## GaAs, pair made of interstitial H and Si substituting for Ga, charge +1, spin 1/2, about C3v symmetry, nucleus: As with 4 Ga at 2.43 to 2.46 Å, 3.66 Å from the atom with the most spin, mean of 3 alike
HSE06 results
remark: this charge is never the stable one; the isotropic part lacks core polarization; in a test radical the isotropic part was over 25% off the all-electron value
smallest-magnitude principal value of the ⁷⁵As hyperfine tensor: 36.8 MHz
intermediate-magnitude principal value of the ⁷⁵As hyperfine tensor: 38.4 MHz
largest-magnitude principal value of the ⁷⁵As hyperfine tensor: 56.8 MHz